[r2SCAN with spin–orbit coupling] La₄Bi₂O₉ [P1], n-type carriers: S at carrier concentration 1e+18 cm⁻³ and T = 900 K = -705 uV/K, S at carrier concentration 1e+19 cm⁻³ and T = 900 K = -507 uV/K, S at carrier concentration 1e+20 cm⁻³ and T = 900 K = -310 uV/K, S at carrier concentration 1e+21 cm⁻³ and T = 900 K = -126 uV/K